With optB88-vdW//PBE0-D3(BJ), we obtain for the gas-phase reaction AlH2Br → AlH + HBr (remark: the same calculation in ωB97M-V missed its lab check) a ΔHr(T = 298 K) of 265.9 kJ/mol.